Computed values

* FeMn2Rh3Sb2 (space group P-4m2, tetragonal): r2SCAN meta-GGA volume 14.9 Å³/atom
* Bi2Ca3Pd15 (space group P63/mmc, hexagonal): BEEF-vdW density 9.73 g/cm³, energy above competing phases 20 meV/atom, states at Fermi level 0.46 per eV per atom
* GaGe2Te (space group P-3m1): r2SCAN+rVV10 energy of formation -0.21 eV/atom
* AsHgP (space group R3m, rhombohedral): r2SCAN+rVV10 volume 24.8 Å³/atom
* ordered W0.25Mo0.75N (space group Cmc21, orthorhombic): r2SCAN meta-GGA bulk modulus 351 GPa
* LiN3Th2 (space group Immm, orthorhombic), (013) slab: r2SCAN meta-GGA ionization energy 3.99 eV
* GaNi2Si3 (space group P-4m2, tetragonal), (112) slab, nonmagnetic calculation: r2SCAN meta-GGA work function 4.94 eV
* IrMg2 (space group I4/mmm, tetragonal): r2SCAN meta-GGA density 8.07 g/cm³, energy above competing phases 16 meV/atom, cohesive energy 3.87 eV/atom, states at Fermi level 0.29 per eV per atom
* K2Ni7O14 (space group R-3, rhombohedral): r2SCAN+U+rVV10 volume 12.9 Å³/atom
* La3Co4Si2B2Br (space group Amm2): DFT (PBEsol) energy of formation -0.75 eV/atom
* Ba5BiGeNaO2 (space group Pnnm, orthorhombic): HSE06 hybrid DFT energy of formation -1.46 eV/atom
* Mg3BN3 (space group P4/mmm): r2SCAN meta-GGA density 2.81 g/cm³, energy above competing phases 63 meV/atom, cohesive energy 4.66 eV/atom; vs experiment: Mg3BN3 (hexagonal, Mg3BN3(I), low-pressure phase, P63/mmc): density 2.4 g/cm³ (calculated from lattice parameters)